Computed values

According to AMSET without the carriers' screening of phonons (r2SCAN's bands fitted to HSE06's, with spin-orbit coupling), antiperovskite Sr3SbN [Pm-3m] (temperature: 600, bands: hse06, carriers: holes, doping: 19) has a μh (AMSET, 600 K) of 24 cm²/Vs, a hole mobility μh at 600 K along the second-highest-mobility axis (AMSET) of 24 cm²/Vs, a relative contribution of polar optical phonons to hole scattering in the pure crystal at 600 K of 99 %, an inverse hole lifetime due to polar phonons in the impurity-free crystal at 600 K of 187.0 per ps, a hole mobility at p = 10¹⁹ cm⁻³ and 600 K (AMSET) of 22 cm²/Vs and an AMSET electrical conductivity at 600 K for a hole concentration of 10¹⁹ cm⁻³ of 35 S/cm.
According to r²SCAN, CoReN2 [P63/mmc] has a bulk modulus K of 249 GPa.
At the DD-RSH-CAM with spin-orbit coupling level, LiAl3GeSb2 [P3m1] shows a theoretical VBM–CBM gap of 1.00 eV.
According to r2SCAN+U, KNiO2 [I-42d] has a theoretical smallest direct gap of 1.89 eV.
According to r2SCAN+U, 3R-CuRhO2 (temperature: 300) has a maximum directional κL at room temperature from the r2SCAN+U phonon Boltzmann transport equation of 76.14 W/(m K), an average κL at room temperature without isotope scattering (r2SCAN+U, phonon BTE) of 75.33 W/(m K), a Γ_4ph/Γ_total of heat-carrying phonons at room temperature (r2SCAN+U, BTE) of 21.1 %, a Λ50 (r2SCAN+U phonon BTE, 300 K) of 82.2 nm, a lattice thermal conductivity along the a axis at room temperature from the Boltzmann transport equation with r2SCAN+U of 76.14 W/(m K) and a r2SCAN+U phonon thermal conductivity in the b direction at room temperature from the Boltzmann transport equation of 76.14 W/(m K).
At the perturbation theory (r2SCAN) level, AgScTe2 [P63mc] (temperature: 900, bands: hse06, carriers: electrons, doping: 19) shows a high-frequency dielectric constant ε∞ used in the AMSET calculation of 10.6.
At the r²SCAN level, MoCrB2 (015) [Amm2] shows a surface energy per unit area of 3.11 J m-2.
At the r²SCAN level, LaAg4Zn4In4 [I4/mcm] shows a total magnetic moment per atom of 0.00 μB per atom.